Simulation summary

Compound, Space group, System, Method, Remark, Result, measured
TiO2-II, -, -0.8% [001] uniaxial strain, GFN1-xTB (tight binding), -, "hole mass (harmonic mean over directions) 1.080 m_e; energy relative to the unstrained cell 0.396 meV/atom; uniaxial stress, positive in tension -1.748 GPa", "unstrained TiO2 (anatase, I41/amd): hole mass = 0.8 m_e (298 K)"
NbLaBa2O6, C2/m, biaxially strained by -3.6% in the (001) plane, GGA-PBE, -, "hole mass (harmonic mean over directions) 2.250 m_e; energy relative to the unstrained cell 23.31 meV/atom; mean in-plane stress, positive in tension -6.470 GPa", -
CrHgSr2S4, P4/mmm, +4.5% [001]/[100] shear strain, GGA-PBEsol, -, hole mass (harmonic mean over directions) 0.158 m_e; largest spin moment on one atom 2.801 μB; energy relative to the unstrained cell 0.240 meV/atom; shear stress 0.081 GPa, -
TiHfPb2O6, P4mm, biaxially strained by +1.5% in the (100) plane, r²SCAN, -, "hole mass (harmonic mean over directions) 0.577 m_e; energy relative to the unstrained cell 4.142 meV/atom; mean in-plane stress, positive in tension 3.172 GPa", -
PbSrTl2I6, C2/m, -, GGA-PBEsol, -, hole mass (harmonic mean over directions) 1.308 m_e, -
Cu3K3As2, R-3m, -, DFT-LDA, -, hole mass (harmonic mean over directions) 0.612 m_e, -
Sr6GaN5, P63/mcm, +3% biaxial strain in the (0001) plane, GGA-PBEsol, -, "hole mass (harmonic mean over directions) 2.452 m_e; energy relative to the unstrained cell 17.28 meV/atom; mean in-plane stress, positive in tension 4.410 GPa", -
Cr2AgK3O8, P-3m1, in the K3NaCr2O8 lattice, GGA-PBEsol, doubtful, hole mass (harmonic mean over directions) 5.359 m_e, -